| Formula | Symmetry | Case | Functional | Atomic volume [Å^3/atom] |
|---|---|---|---|---|
| LaHBrF | R-3m | - | HSE06 | 21 |
| Ta16AgC8As7 | P-6m2 | - | r2SCAN | 14 |
| SrMg6Al2 | R-3m | - | r2SCAN+rVV10 | 26 |
| LaMoN2 | Pnma | no spin | r2SCAN | 14 |